DFT results

At the DFT-LDA level, the (10-10) surface of HfN in P63/mmc (10.8 Å film) shows a workfunction of 3.98 eV. Measurements on HfN (Fm-3m) find a work function of 3.7 eV.
According to SCAN, a neutral missing Se atom (VSe) (next to 3 Pt) in TiPtSe4 in P-3m1, no. 164 (calculated in a cell of 24 atoms) has an average DOS within approximately ±0.4 eV of the Fermi level of 0.317 states/eV per atom.
At the DFT (PBEsol) level, PbCdTe2 in R-3m, no. 166 shows a frequency of the lowest Γ-point optical mode (negative values denote imaginary frequencies) of 55.13 cm^-1.
At the r²SCAN+D3(BJ) level, Pt3TeSe5 in P3m1, no. 156 shows a length of lattice vector a of 3.790 Å.